{"formula": "CuBaTeF", "sg": "P4/nmm", "xc": "DFT-LDA", "volume [Å³/atom]": 21.2}
{"formula": "NiPdGeSi", "sg": "Pm", "case": "under biaxial strain of +4.5% in the (001) plane, other dimensions fixed", "xc": "GGA-PBEsol", "calculated band gap [eV]": 0.00}